formula & symmetry & system & theory & remark & surface energy σ [J m-2] \\
\hline
KCoS$_{2}$(10$\bar{1}$2) surface & #194 & another termination, nonmagnetic calculation & r²SCAN+rVV10 & may be polar & 0.83 \\